Calculations on TlCu3S2 (space group #12) with DFT-PBEsol yield a volume of 17 Å³ per atom. Calculations on SrAu2O2 (space group #141) with LDA+U yield a volume of 16 Å³ per atom. Calculations on Sn2O3 (space group R-3) (+2.4% biaxial strain in the (0001) plane) with r2SCAN+rVV10 yield a volume of 17 Å³ per atom. Calculations on CdGa3 (space group #123) with TM yield a volume of 18 Å³ per atom. Calculations on Au2Mg3 (space group #166) with PET-MAD-S 1.6 (machine-learned potential) yield a volume of 20 Å³ per atom. With MACE-MPA-0+D3(BJ) (machine-learned potential), we obtain for Ca6Se4S (space group #5) a volume of 27 Å³ per atom. Calculations on Cs3RbLi2P2 (space group #6) (-1.5% uniaxial strain along [100]) with DFT-PBEsol yield a volume of 33 Å³ per atom. Calculations on VH (space group #66) with DFT-PBEsol yield a volume of 8 Å³ per atom. Calculations on SnPbS4 (space group P21/c) with PET-OMat-S (machine-learned potential) yield a volume of 27 Å³ per atom. Calculations on MoPdGe (space group #189) with DFT-PBEsol yield a volume of 15 Å³ per atom. Calculations on PbSn (space group #166) with PET-OMat-S (machine-learned potential) yield a volume of 40 Å³ per atom. With MACE-MPA-0 (machine-learned potential), we obtain for In3NAsSb (space group P3m1) (+0.5% uniaxial strain along [1-100]) a volume of 27 Å³ per atom.